Computed values

r2SCAN gives ordered Ta0.75Nb0.25C [C2/m, no. 12] (-0.5% uniaxial strain along [001]) a longest distance from Nb to its first shell of neighbours of 2.250 Å and a mean transverse strain of 0.124 %.
PBE0@PBE predicts that ordered Ga0.75Al0.25P [Amm2, no. 38] has a calculated band gap of 2.95 eV.
PBEsol predicts that Li4NbO4 [I4/m] (-1.5% uniaxial strain along [100]) (remark: doubtful) has a density of states within about 0.2 eV of the Fermi level of 0.028 states/eV per atom.
revPBE predicts that ZnPdMg2 [P4/mmm, no. 123] has a density of states within about 0.2 eV of the Fermi level of 0.309 states/eV per atom, a shear modulus (Hill average) of 33.57 GPa, a Young's modulus (Hill average) of 84.71 GPa, an elastic constant C11 of 80.86 GPa, an elastic constant C12 of 48.49 GPa and an elastic constant C13 of 49.08 GPa.